First-principles data

Substitutional Ar (Ta site) at the 1/2⟨111⟩ dislocation of edge character in Ta (tantalum) (space group Im-3m, no. 229) (b = 1/2⟨111⟩, line direction ⟨112⟩, slip plane (110), defect spacing of 8.0 Å along the line) was studied in PBEsol, where its nearest-neighbor distance of Ar at the dislocation core equals 2.68 Å, its Löwdin atomic charge of Ar at the dislocation core equals 0.38 e, its distance from the dislocation core center to the most stable site equals 2.0 Å and its Voronoi excess volume of its most favourable core site before segregation equals 11.5 %.